First-principles data

crystal	symmetry	case	functional	remark	result
amorphous indium gallium zinc oxide with an atomic ratio of In:Ga:Zn = 2:1:3	-	O atom (bonded to 2 In, 1 Ga and 1 Zn; 3.87 Å from the defect) at interstitial H (charge -1; as H on metal; nearest metals In at 1.9 Å, In at 2.5 Å, In at 2.5 Å, Zn at 2.5 Å and Ga at 2.7 Å)	r2SCAN	not checked against measurements; a learned potential made the glass; usually not the lowest form at this charge; without the cell's charged background, about 0.2 eV higher per unit of positive charge; with the core hole its sign may differ	initial-state chemical shift of the O 1s binding energy from its mean in the defect-free film 0.38 eV; O 1s BE shift (initial state only, same atom, defective minus pristine) -0.02 eV
Zn4SeS3	P-43m	Ce on Zn's site, an ordered alloy	r²SCAN with HSE06 band edges	not checked against measurements	ZPL position for hole capture by a center of charge 0 2.80 eV; relaxation energy E_rel (hole capture, initial charge 0) 0.38 eV; average phonon energy ⟨ħω⟩ for hole trapping at a defect of charge 0 29 meV; lower bound on the Huang–Rhys factor S for hole capture in charge state 0 13.2; classical barrier height E_b for nonradiative h⁺ capture at q = 0 3.85 eV; emission bandwidth at room temperature for hole capture by a center of charge 0 0.35 eV
third intermediate in the aqueous cleavage of the Si-Si bond of SiHF-Si on an edge of a ten-atom cage cut from silicon and capped with H, as on a (100) face (a cluster model of silicon) by F⁻ with NH4⁺	-	3 further explicit waters, etchant at 1 mol/L, its parts already together, associative path; at this point: with the bond broken and a new group on the center	B3LYP-D4/C-PCM	-	length of the Si–Si bond to the leaving group 4.890 Å; new-bond length d(Si–O) 2.026 Å; angle between the newly formed bond and the leaving-group bond 31 degrees
Si–H bond scission by F⁻(aq) in the silicon model cluster Si(SiH3)3–H	-	no further explicit waters, etchant at 1 mol/L, associative path	ωB97M-V/SMD//B3LYP-D4	this method missed its lab check; the change with temperature is unreliable; rough, as its top isn't a saddle; with so few waters the barrier may be far off	activation free energy at 80 °C (largest rise from the reactants or any earlier minimum) 96.5 kJ/mol; log10 of the pseudo-first-order Eyring rate constant per bond in s⁻¹ at 80 °C and 1 mol/L etchant -1.4